First-principles data

[PBEsol on rescaled r2SCAN geometries] Mo₃Al (Pm3̄n, #223), one F atom captured by the Mo monovacancy (remark: not checked against measurements): log10 of the vacancy-to-host-atom ratio at which half of the fluorine is trapped at 100 °C = -44.3, log10 of the vacancy-to-host-atom ratio at which half of the fluorine is trapped at 400 °C = -24.9, log10 of the vacancy-to-host-atom ratio at which half of the fluorine is trapped at 800 °C = -15.9
[r2SCAN+rVV10 on rescaled r2SCAN geometries] RuSi (Pm-3m), F trapped at a vacancy of Si (remark: not checked against measurements): log10 of the vacancy-to-host-atom ratio at which half of the fluorine is trapped at 100 °C = -39.6, log10 of the vacancy-to-host-atom ratio at which half of the fluorine is trapped at 400 °C = -22.1, log10 of the vacancy-to-host-atom ratio at which half of the fluorine is trapped at 800 °C = -14.0
[RPBE on rescaled r2SCAN geometries] Ni2Si (Pnma), F trapped at a vacancy of Si (remark: not checked against measurements): log10 of the vacancy-to-host-atom ratio at which half of the fluorine is trapped at 100 °C = -26.7, log10 of the vacancy-to-host-atom ratio at which half of the fluorine is trapped at 400 °C = -15.4, log10 of the vacancy-to-host-atom ratio at which half of the fluorine is trapped at 800 °C = -10.1
[RPBE on rescaled r2SCAN geometries] OsAl (Pm3̄m, #221), one F atom captured by the Al monovacancy (remark: not checked against measurements; the lone vacancy reconstructs, with one Os atom moved from its own site to a site of Al): log10 of the vacancy-to-host-atom ratio at which half of the fluorine is trapped at 100 °C = -43.5, log10 of the vacancy-to-host-atom ratio at which half of the fluorine is trapped at 400 °C = -24.4, log10 of the vacancy-to-host-atom ratio at which half of the fluorine is trapped at 800 °C = -15.5
[r2SCAN+rVV10 on rescaled r2SCAN geometries] Ti₂N (P4₂/mnm, #136), one F atom captured by the N monovacancy (remark: not checked against measurements): log10 of the vacancy-to-host-atom ratio at which half of the fluorine is trapped at 100 °C = -9.7, log10 of the vacancy-to-host-atom ratio at which half of the fluorine is trapped at 400 °C = -5.3, log10 of the vacancy-to-host-atom ratio at which half of the fluorine is trapped at 800 °C = -3.2
[DFT (r2SCAN)] Ru2Al3 (I4/mmm), F trapped at a vacancy of Al, the lowest of the inequivalent Al sites (remark: not checked against measurements): log10 of the vacancy-to-host-atom ratio at which half of the fluorine is trapped at 100 °C = -24.0, log10 of the vacancy-to-host-atom ratio at which half of the fluorine is trapped at 400 °C = -13.6, log10 of the vacancy-to-host-atom ratio at which half of the fluorine is trapped at 800 °C = -8.7
[r2SCAN+rVV10 on rescaled r2SCAN geometries] Ir (Fm3̄m, #225), F–vacancy complex (remark: not checked against measurements): log10 of the vacancy-to-host-atom ratio at which half of the fluorine is trapped at 100 °C = -57.7, log10 of the vacancy-to-host-atom ratio at which half of the fluorine is trapped at 400 °C = -32.7, log10 of the vacancy-to-host-atom ratio at which half of the fluorine is trapped at 800 °C = -21.2
[RPBE on rescaled r2SCAN geometries] TiN (Fm-3m), F trapped at a vacancy of N (remark: not checked against measurements): log10 of the vacancy-to-host-atom ratio at which half of the fluorine is trapped at 100 °C = -74.6, log10 of the vacancy-to-host-atom ratio at which half of the fluorine is trapped at 400 °C = -41.8, log10 of the vacancy-to-host-atom ratio at which half of the fluorine is trapped at 800 °C = -26.6